{"formula": "HoSc(BO₃)₂", "sg": "R-3", "xc": "HSE", "remark": "4f levels left out", "calculated energy band gap [eV]": 6.60}
{"formula": "lanthanum gold antimonide (La₃Au₃Sb₄)", "sg": "I-43d", "case": "neutral gold vacancy", "xc": "r2SCAN+rVV10", "total magnetic moment difference (cell with one vacancy minus perfect cell) [μ_B]": 0.00}
{"formula": "thulium nitride (Tm₃N₂)", "sg": "P-3m1", "case": "(10-12) surface plane", "xc": "r2SCAN+rVV10", "E_vac − EF [eV]": 2.70}
{"formula": "Cr-Co compound CrCo₄", "sg": "I4/m", "case": "(121) surface plane", "xc": "r²SCAN", "E_vac − EF [eV]": 4.71}
{"formula": "iron zinc indium nitride (Fe₆ZnInN₂)", "sg": "Fm-3m", "xc": "r2SCAN+rVV10", "elongation ratio of the Wulff shape": 1, "Wulff shape flatness": 1, "weighted surface energy γ̄ (Wulff shape) [J/m^2]": 1.742, "formation energy at a particle size of 5 nm [eV atom⁻¹]": 0.110, "sphericity Ψ of the equilibrium particle shape": 0.97}
{"formula": "Nb54O", "sg": "P-4m2", "case": "no spin", "xc": "r²SCAN", "atomic volume [Å³/atom]": 17.9}
{"formula": "thorium ruthenium silicide (ThRu₃Si₂)", "sg": "P6/mmm", "xc": "r2SCAN+rVV10", "atomic volume [Å³/atom]": 16.2}
{"formula": "potassium platinum telluride (K₂Pt₃Te₄)", "sg": "Fmmm", "xc": "r2SCAN+rVV10", "atomic volume [Å³/atom]": 29.3}
{"formula": "rock salt tin telluride", "sg": "Fm-3m", "xc": "HSE", "calculated Eg^dir [eV]": 0.17, "experiment": "band gap = 0.3 eV (rock-salt, 0 K, direct)"}
{"formula": "Cr3MnAl2", "sg": "P4mm", "case": "(001) surface", "xc": "r²SCAN", "remark": "on the Cr side of (001), with the saddle 0.31 eV below the gas", "Ea(N₂(g) dissociative adsorption, r2SCAN) [eV]": 0.00}
{"formula": "CaNiGa4", "sg": "Cmcm", "case": "(010) surface", "xc": "RPBE", "RPBE-calculated hydrogen adsorption energy ΔE_H* [eV]": 0.07}
{"formula": "bixbyite indium oxide", "sg": "Ia-3", "case": "oxygen self-interstitial", "xc": "r2SCAN, against HSE06's band edges", "donor transition level below the conduction band minimum [eV]": 1.60, "energy of the defect's acceptor level (E_VBM = 0) [eV]": 2.37, "depth of the defect's deepest level from the nearer band edge [eV]": 1.00}
{"formula": "Mn-Ni-Ga compound Mn₃Ni₉Ga₄", "sg": "P4/mmm", "xc": "r²SCAN", "elongation ratio of the Wulff shape": 1, "Wulff shape flatness": 1.03, "weighted surface energy γ̄ (Wulff shape) [J/m^2]": 1.81, "formation energy at a particle size of 5 nm [eV atom⁻¹]": -0.181, "sphericity Ψ of the equilibrium particle shape": 0.92}
{"formula": "thorium tungsten silicide (ThWSi₂)", "sg": "Pnma", "case": "(103) surface plane", "xc": "LDA", "γ_surf [J/m^2]": 1.98}
{"formula": "barium lutetium selenide (BaLu₂Se₄)", "sg": "Pnma", "xc": "r²SCAN", "crystal density [g/cm3]": 6.84, "E_hull (compound itself excluded from the hull) [meV per atom]": -57, "atomisation energy per atom [eV atom⁻¹]": 5.21, "experiment": "density = 6.97 g/cm³ (CaFe2O4 type, X-ray)"}
{"formula": "Mn-Fe-Al compound Mn₄FeAl₅", "sg": "P4/m", "xc": "r²SCAN", "net spin moment [μB/atom]": 0.00}